Q: What does DD-r2SCAN give for an iron-on-boron substitution in c-boron nitride (net spin 0 μB at charge +1 and 1 μB at charge 0, in a metastable form at charge 0) (remark: a lower electronic state was found; such values missed their lab check)?
A: The emission width at 0 K (electron capture at charge +1) is 0.62 eV and the emission width at 0 K (hole capture at charge 0) is 0.57 eV.

Task: estimate the HSE06 result for a fluorine-on-oxygen substitution in rutile (titanium dioxide) (net spin 0 μB at charge +1 and 1 μB at charge 0) (remark: depends on the cell's size; the host also self-traps holes; such values missed their lab check).
Answer: emission width at 0 K (hole capture at charge 0) 0.50 eV

Task: estimate the DD-r2SCAN result for interstitial Al in alpha-Al2O3 [R-3c] (net spin 1 μB at charge +2 and 0 μB at charge +1) (remark: one charge is never the lowest (negative U); such values missed their lab check).
Answer: emission width at 0 K (hole capture at charge +1) 0.86 eV

Q: What does HISS give for an oxygen-site vacancy next to a carbon-on-oxygen substitution in monoclinic hafnium oxide (on the O site with 4 Hf neighbours at a mean 2.20 Å and the O site with 3 Hf neighbours at a mean 2.08 Å, net spin 0 μB at charge +2 and 1 μB at charge +1, in a metastable form at charge +1) (remark: it has rearranged away from the named sites; one charge is never the lowest (negative U); one vibration describes it poorly; the host also self-traps holes; such values missed their lab check)?
A: The emission width at 0 K (hole capture at charge +1) is 0.50 eV.

Q: What does HSE06 give for Cu on Ga's site in zinc-blende GaSb [F-43m] (net spin 1 μB at charge -1 and 0 μB at charge -2) (remark: depends on the cell's size; such values missed their lab check)?
A: The emission width at 0 K (electron capture at charge -1) is 0.06 eV and the emission width at 0 K (hole capture at charge -2) is 0.05 eV.

Q: What does r²SCAN give for a rhenium-on-cadmium substitution in zincblende cadmium telluride (net spin 0 μB at charge +1 and 1 μB at charge 0, in a metastable form at charge 0) (remark: a lower electronic state was found; such values missed their lab check)?
A: The emission width at 0 K (hole capture at charge 0) is 0.11 eV.

Q: What does DD-r2SCAN give for a vacancy next to substitutional oxygen in C (carbon) [No. 227] (net spin 0 μB at charge +2 and 1 μB at charge +1) (remark: may be a broken-symmetry spin state; such values missed their lab check)?
A: The emission width at 0 K (electron capture at charge +2) is 0.25 eV.

Q: What does HSE06 give for an oxygen self-interstitial next to a phosphorus-on-silicon substitution in quartz (silica) [No. 154] (net spin 1 μB at charge 0 and 0 μB at charge -1, in a metastable form at charge 0) (remark: such values missed their lab check)?
A: The emission width at 0 K (electron capture at charge 0) is 0.68 eV and the emission width at 0 K (hole capture at charge -1) is 0.64 eV.

Q: What does DD-r2SCAN give for a zirconium-site vacancy in zircon (ZrSiO4) (net spin 2 μB at charge +2 and 1 μB at charge +1) (remark: such values missed their lab check)?
A: The emission width at 0 K (electron capture at charge +2) is 0.58 eV.

Q: What does HISS give for a silver-on-silicon substitution in 3C-silicon carbide (net spin 3 μB at charge 0 and 2 μB at charge -1) (remark: the spin is unsure; such values missed their lab check)?
A: The emission width at 0 K (electron capture at charge 0) is 0.34 eV and the emission width at 0 K (hole capture at charge -1) is 0.34 eV.

Q: What does HSE06 give for Tc on Al's site in wurtzite AlN [P63mc] (net spin 0 μB at charge 0 and 1 μB at charge -1, in a metastable form at charge -1) (remark: such values missed their lab check)?
A: The emission width at 0 K (hole capture at charge -1) is 0.55 eV.

Task: estimate the DD-r2SCAN result for an oxygen-site vacancy next to a zirconium-on-gallium substitution in monoclinic gallium oxide (on the Ga site with 6 O neighbours at a mean 2.00 Å and the O site with 4 Ga neighbours at a mean 2.01 Å, net spin 1 μB at charge +2 and 0 μB at charge +1, in a metastable form at charge +2 and +1) (remark: one charge is never the lowest (negative U); the pair isn't bound at some charges; such values missed their lab check).
Answer: emission width at 0 K (electron capture at charge +2) 0.50 eV

Q: What does r²SCAN give for an antimony-on-lanthanum substitution in A-lanthanum oxide (net spin 1 μB at charge -1 and 0 μB at charge -2, in a metastable form at charge -1) (remark: one charge is never the lowest (negative U); one vibration describes it poorly; the host also self-traps holes; such values missed their lab check)?
A: The emission width at 0 K (hole capture at charge -2) is 0.37 eV.

Task: estimate the r²SCAN result for an antimony-on-gallium substitution in zincblende gallium arsenide (net spin 1 μB at charge +1 and 0 μB at charge 0) (remark: such values missed their lab check).
Answer: emission width at 0 K (hole capture at charge 0) 0.10 eV

Q: What does DD-r2SCAN give for a palladium-on-zirconium substitution in monoclinic zirconia [No. 14] (net spin 1 μB at charge -3 and 0 μB at charge -4) (remark: it has rearranged away from the named sites; a lower electronic state was found; one vibration describes it poorly; the host also self-traps holes; such values missed their lab check)?
A: The emission width at 0 K (hole capture at charge -4) is 0.40 eV.

Q: What does HSE06 give for a nickel-on-yttrium substitution in bixbyite yttrium oxide (on the Y site with 6 O neighbours at a mean 2.28 Å, net spin 2 μB at charge -1 and 1 μB at charge -2, in a metastable form at charge -2) (remark: one vibration describes it poorly; the host also self-traps holes; such values missed their lab check)?
A: The emission width at 0 K (hole capture at charge -2) is 0.45 eV.

Task: estimate the DD-r2SCAN result for As on Ga's site in zinc-blende GaP [F-43m] (net spin 0 μB at charge +2 and 1 μB at charge +1) (remark: the same atoms are lower as another defect; such values missed their lab check).
Answer: emission width at 0 K (electron capture at charge +2) 0.21 eV and emission width at 0 K (hole capture at charge +1) 0.20 eV

Task: estimate the HISS result for a gallium-site vacancy next to an aluminum-on-gallium substitution in wurtzite gallium nitride [No. 186] (net spin 2 μB at charge -1 and 1 μB at charge -2) (remark: such values missed their lab check).
Answer: emission width at 0 K (electron capture at charge -1) 0.45 eV and emission width at 0 K (hole capture at charge -2) 0.43 eV

Task: estimate the DD-r2SCAN result for a sulfur-site vacancy in zincblende zinc sulfide [No. 216] (net spin 0 μB at charge +2 and 1 μB at charge +1) (remark: one charge is never the lowest (negative U); such values missed their lab check).
Answer: emission width at 0 K (electron capture at charge +2) 0.25 eV and emission width at 0 K (hole capture at charge +1) 0.31 eV

Q: What does r²SCAN give for a cobalt-on-germanium substitution in tetragonal germanium dioxide (net spin 2 μB at charge -1 and 3 μB at charge -2, in a metastable form at charge -1) (remark: a lower electronic state was found; such values missed their lab check)?
A: The emission width at 0 K (hole capture at charge -2) is 0.59 eV.

Task: estimate the DD-r2SCAN result for Rh on Hf's site in HfZrO4 [Pc] (net spin 1 μB at charge -2 and 0 μB at charge -3, in a metastable form at charge -3) (remark: a lower electronic state was found; one vibration describes it poorly; the host also self-traps holes; such values missed their lab check).
Answer: emission width at 0 K (hole capture at charge -3) 0.49 eV

Q: What does HSE06 give for a tin-on-indium substitution next to a nitrogen-on-oxygen substitution in InGaZnO4 (IGZO) [No. 10] (with its cations ordered, on the In site with 6 O neighbours at a mean 2.19 Å and the O site with 1 Ga + 3 In neighbours at a mean 2.15 Å, net spin 1 μB at charge +1 and 0 μB at charge 0) (remark: the pair isn't bound at some charges; such values missed their lab check)?
A: The emission width at 0 K (electron capture at charge +1) is 0.49 eV.

Task: estimate the HSE06 result for a vacancy of O next to a vacancy of Zn in wurtzite ZnO [P63mc] (net spin 1 μB at charge +1 and 0 μB at charge 0) (remark: such values missed their lab check).
Answer: emission width at 0 K (electron capture at charge +1) 0.44 eV

Task: estimate the DD-r2SCAN result for a vanadium-on-magnesium substitution in rocksalt magnesium oxide (net spin 2 μB at charge +1 and 3 μB at charge 0) (remark: such values missed their lab check).
Answer: emission width at 0 K (electron capture at charge +1) 0.80 eV and emission width at 0 K (hole capture at charge 0) 0.78 eV

Q: What does r²SCAN give for a titanium-on-silicon substitution next to a carbon-on-silicon substitution in beta-silicon nitride (net spin 1 μB at charge -1 and 0 μB at charge -2, in a metastable form at charge -1) (remark: the spin is unsure; such values missed their lab check)?
A: The emission width at 0 K (electron capture at charge -1) is 0.57 eV and the emission width at 0 K (hole capture at charge -2) is 0.67 eV.